Computed values

transition-state theory on ωB97M-V//r2SCAN+rVV10 gives the reaction F* + aniline → NHPh* + HF on amorphous SiO2 with 4.1 F per nm² (1.45 nm² cell, gas at 10 Pa) (remark: r2SCAN+rVV10 missed its lab check on sticking probabilities; one patch of a glass that a learned potential made; the slab has a lower form) a log10 of the net rate per site in s⁻¹, ignoring competing reactions (150 °C) of -9.7, a log10 of the net rate per site in s⁻¹, ignoring competing reactions (250 °C) of -8.0, a log10 of the net rate per site in s⁻¹, ignoring competing reactions (350 °C) of -6.9 and a log10 of the net rate per site in s⁻¹, ignoring competing reactions (450 °C) of -6.1.